Simulation summary

When WO2(TeO3) (space group Cc) is calculated with DFT-r2SCAN, the m* (hole polaron) is 2.6 m₀.
When chalcopyrite MgSiP2 (space group I-42d) is calculated with DFT-r2SCAN, the m* (hole polaron) is 0.54 m₀.
We ran DFT-r2SCAN on monoclinic Li2HfO3 (space group C2/c) and found that its m* (hole polaron) is 7.9 m₀.
We ran r2SCAN+rVV10 and r2SCAN on MgCd4S5 (space group R3m) and found that its m* (hole polaron) is 1.7 m₀.